First-principles data

Q: What does SevenNet-l3i5 (machine-learned potential) give for hexagonal NbRuCo (#194)?
A: The volume is 14.0 Å³/atom.

Q: What does rVV10 give for triclinic C26H18Se2 (#2) (at a pressure of 1 GPa)?
A: The computed band gap is 1.75 eV.

Task: estimate the optPBE-vdW result for Nb4W2CoNi (R-3m) (+1% biaxial strain in the (0001) plane).
Answer: DOS within ~0.2 eV of E_F 0.897 states/eV per atom, spin polarization near the Fermi level 17.19 % and maximum local spin moment 1.035 Bohr magnetons

Q: What does r2SCAN meta-GGA give for tetragonal Zr4N5 (#87) (biaxially strained by +0.8% in the (001) plane)?
A: The DOS within ~0.2 eV of E_F is 0.200 states/eV per atom, the strain energy is 1.354 meV/atom and the average in-plane normal stress (+ tensile, − compressive) is 2.131 GPa.

Task: estimate the HSE06 hybrid DFT result for monoclinic CaMg5InGa (#15) (using the CaMg5AlGa cell parameters).
Answer: DOS within ~0.4 eV of E_F 0.305 states/eV per atom

Task: estimate the HSE06 hybrid DFT result for rhombohedral CoPd5 (#155) (biaxially strained by -3% in the (0001) plane).
Answer: net magnetic moment μ 0.64 μ_B/atom

Q: What does vdW-DF3-opt1 give for Ta6NbMo5 (Immm)?
A: The DOS within ~0.4 eV of E_F is 0.874 states/eV per atom.

Q: What does MS-PBEl give for cubic VMnFeIn (#216) (using the VMnFeAl cell parameters) (remark: doubtful)?
A: The DOS within ~0.2 eV of E_F is 0.576 states/eV per atom, the mean Fermi velocity ⟨v_F⟩ is 2.013 10⁵ m/s, the spin polarization near the Fermi level is -87.09 % and the maximum local spin moment is 1.505 Bohr magnetons.

Q: What does DFT (PBEsol) give for Hf2TiVO8 (Pmm2) (at 3 GPa)?
A: The volume is 12.1 Å³/atom.

Q: What does rVV10 give for triclinic C10H8N2O2Te (#2) (remark: without LO-TO splitting)?
A: The highest Γ-point phonon frequency is 3114 1/cm.

Q: What does HSE06+D3(BJ) give for C6H4S4 (P-1) (at 1 GPa)?
A: The softest optical mode frequency at q = 0 (negative if unstable) is 28.86 1/cm.

Task: estimate the DFT (PBEsol) result for orthorhombic ZrNbRu2Co2 (#44).
Answer: formation energy per atom -0.23 eV atom⁻¹